Calculated properties

Compound, Symmetry, System, Method, Remark, Result, expt.
Pd2PtSe6, C2/m, -, r2SCAN+rVV10, -, unit-cell edge length a 11.86 Å; b 3.747 Å; c 8.166 Å; D_calc 8.088 g/cm³; average nearest-neighbour interatomic distance 2.515 Å; cell angle beta (conventional cell) 93.99 deg, -
HfS5TeZr2, P1, "ordered, space group P1, 56% unlike pairs", PET-OMat-S+D3(BJ) (machine-learned potential), -, average volume per atom 23 Å³/atom, -
Fe4GaIr2Sn, P-4m2, -, HSEsol, -, magnetic moment per atom 1.5 μ_B/atom, -
Cd6Ni, R-3, -, r2SCAN meta-GGA, -, lowest zone-center optical phonon frequency (negative if imaginary) 60.54 cm-1, -
layered perovskite distrontium ruthenate, I4/mmm, 10 GPa, AM05, -, density of electronic states g(E) within roughly 0.2 eV on either side of the Fermi level 0.444 states/eV per atom, -
As2La2Pd, P63/mmc, -, PET-OMAD-S (machine-learned potential), -, formation energy per atom -1.4 eV/atom, -
AlCoSn, Pnma, -, r2SCAN meta-GGA, -, formation energy per atom -0.2 eV/atom, -
As2S2Te, R3m, -, rev-vdW-DF2, -, average electron effective mass 0.22 mₑ, -
Ag7Cd, Fm-3m, at the lattice parameters of Ag7In, HSE06 hybrid DFT, -, density of electronic states g(E) within roughly 0.2 eV on either side of the Fermi level 0.259 states/eV per atom; C12 79.78 GPa, -
Ge4P4Ru, P1, -, MACE-MPA-0+D3(BJ) (machine-learned potential), -, formation energy per atom -0.2 eV/atom, -
Mg6SSe5, P-62m, -, r2SCAN meta-GGA, -, calculated band gap 3.2 eV, -
AlGaSSeTe, Pc, -, DFT (PBEsol), -, calculated minimum direct band gap 1.943 eV, -
InGa3Al2As2Sb4, P1, +1% uniaxial strain along [010], r2SCAN meta-GGA, -, average volume per atom 28 Å³/atom, -
Al4Co2CuRu, I4/mmm, -, BLYP, -, density of electronic states g(E) within roughly 0.2 eV on either side of the Fermi level 0.376 states/eV per atom, -
ScAgZnAl, F-43m, on the lattice of ScCuZnAl, mBEEF, -, calculated band gap 0.0 eV, -
Fe2Pt, C2/m, 6 GPa, DFT (PBEsol), -, longest Fe bond length in the first coordination shell 3.015 Å; volumetric strain -2.587 %, -
Pd2Se, P63/mmc, -, HSE06 hybrid DFT, -, calculated band gap 0.0 eV, "Pd2Se (phase not stated): band gap = 0 eV (a metal, no gap)"
Ni3Ag, Pmm2, -, DFT-LDA, -, average volume per atom 12 Å³/atom, -
F6Ni2Pb, P-31m, -, HSE06 hybrid DFT, doubtful: it includes the strain energy of another functional's geometry, formation energy per atom -2.5 eV/atom, -
Al2CuNi, P4/mmm, "under biaxial strain of +2% in the (001) plane, other dimensions fixed", optB88-vdW, -, calculated band gap 0.0 eV, -
Al2Ga3Zr3, Pmmm, -, PET-OMAD-S (machine-learned potential), -, Voigt–Reuss–Hill shear modulus 60.23 GPa; Young's modulus (Voigt–Reuss–Hill average) 149.8 GPa; Poisson's ratio (Hill) 0.243; polycrystalline longitudinal sound velocity 5.315 km/s; polycrystalline shear wave velocity 3.096 km/s; Debye temperature ΘD from the average sound velocity 392.1 K, -
Cu3Sn, P63/mmc, -, optB88-vdW, -, density of electronic states g(E) within roughly 0.2 eV on either side of the Fermi level 0.254 states/eV per atom, -
AuCa2S6Sc, Fm-3m, -, PET-OMat-S (machine-learned potential), without LO-TO splitting, highest optical phonon frequency at Γ 408 cm-1, -
AgBaScTe3, Cmcm, -, DFT (PBEsol), -, lowest zone-center optical phonon frequency (negative if imaginary) 34.43 cm-1, -